| compound | case | method | remark | result |
|---|---|---|---|---|
| 4H-SiC | As_Si–Be_Si, 4H host, defect of charge -1 at the Si site having 4 C atoms between 1.89 and 1.90 Å away | r²SCAN | such values missed their lab check | C 1s binding energy shift relative to defect-free bulk in the initial-state approximation (single atom 1.1 Å from the defect centre) -0.42 eV; initial-state chemical shift of the C 1s binding energy with respect to the defect-free host, averaged over 2 atoms located 2.4 Å from the center of the defect -1.34 eV; initial-state chemical shift of the C 1s binding energy with respect to the defect-free host, averaged over 2 atoms located 2.5 Å from the center of the defect 0.43 eV; Si 2p binding energy shift relative to defect-free bulk in the initial-state approximation (single atom 2.6 Å from the defect centre) -0.47 eV; C 1s binding energy shift relative to defect-free bulk in the initial-state approximation (single atom 3.2 Å from the defect centre) -1.39 eV; C 1s binding energy shift relative to defect-free bulk in the initial-state approximation (single atom 3.3 Å from the defect centre) 0.44 eV |
| diamond (C) | Ge_C–Mg_C, charge state 0 | r²SCAN | such values missed their lab check; one k-point can split like atoms by about 0.3 eV | initial-state chemical shift of the C 1s binding energy with respect to the defect-free host, averaged over 3 atoms located 1.8 Å from the center of the defect -1.53 eV; initial-state C 1s core-level binding-energy shift relative to the perfect crystal, averaged over 3 atoms 2.6 Å from the defect center (3rd highest value among 3 site types at that distance) -1.35 eV; mean initial-state C 1s binding energy shift from the pristine crystal for 2 atoms at 2.6 Å from the defect centre, 2nd highest in value of 3 inequivalent sets there -0.20 eV; average C 1s BE shift vs. the defect-free crystal in the initial-state approximation (3 atoms 2.6 Å from the defect centre, highest-valued of 3 groups at this distance) 0.90 eV; initial-state chemical shift of the C 1s binding energy with respect to the defect-free host, averaged over 3 atoms located 3.0 Å from the center of the defect 0.86 eV |